Computed values

NaAs2S3 in Cm, #8 by r2SCAN+rVV10 => electron effective mass perpendicular to the ab plane 0.32 mₑ, electron effective mass along [100] 4.7 mₑ, electron effective mass along [010] 5.4 mₑ
NaNpMo2O8 in I-4, #82 by DFT-r2SCAN => effective mass of electrons in the (001) plane 1.4 mₑ
InMoO4 in P-3m1, #164 by r2SCAN+U => effective mass of electrons in the (001) plane 3.0 mₑ, effective electron mass in the c direction 10 mₑ
C3H4KN9O3 in P-1, #2 by r2SCAN+rVV10 => electron effective mass along [100] 37 mₑ